We ran r²SCAN on the neutral hydrogen interstitial (H_i) in CaLa2Bi9 in P4/mmm (24-atom simulation cell) and found that its maximum host-atom displacement Δr_max is 0.427 Å.
When a neutral native sulfur interstitial (S_i) in BaCaZnS3 in Cmcm (36-atom simulation cell) is calculated with r²SCAN, the maximum host-atom displacement Δr_max is 0.569 Å.
We ran r²SCAN on a neutral native niobium interstitial (Nb_i) in TaNbN in P-3m1 (24-atom simulation cell) and found that its maximum host-atom displacement Δr_max is 0.268 Å.
When the neutral hydrogen interstitial (H_i) in TaIr7 in Fm-3m (32-atom simulation cell) is calculated with r²SCAN, the maximum host-atom displacement Δr_max is 0.031 Å.